Computed values

DFT (PBEsol) predicts that Sm4MgCu (F-43m) has a f-electron excitation energy to the unoccupied bands in the Hubbard-I approximation of 5.3 eV.
r2SCAN meta-GGA gives SrGd2Se4 (Fd-3m) a volume per atom of 33.0 Å^3/atom.
r2SCAN+U predicts that AgFeF3 (Cmcm) has a maximum atomic magnetic moment μ_max of 3.45 μB, a saturation magnetisation μ_0M_s of 0.00 T and an energy of the lowest non-ferromagnetic order relative to the ferromagnetic state of -14 meV per magnetic atom.
r2SCAN meta-GGA gives NbW5B4 (Pmm2) (NSP calculation) a bulk modulus B_0 of 333 GPa.